HSE gives an In(Sn)-Sb(Sn) pair in cassiterite (tin dioxide) (charge +1, spin 1/2, about Cs symmetry, nucleus: Sn with 6 O at 2.01 to 2.17 Å, 2.17 Å from the atom with the most spin) (remark: the isotropic part lacks core polarization) a principal ¹¹⁹Sn hyperfine value (smallest in size) of 93.5 MHz, a principal ¹¹⁹Sn hyperfine value (middle in size) of 100 MHz and a principal ¹¹⁹Sn hyperfine value (largest in size) of 113 MHz.